Cs2TlFeF6 (space group Fm-3m) / r2SCAN+U / lowest Γ-point optical phonon frequency across both magnetic orders: 32 1/cm / zone-center phonon frequency shift due to spin-phonon coupling: 1 1/cm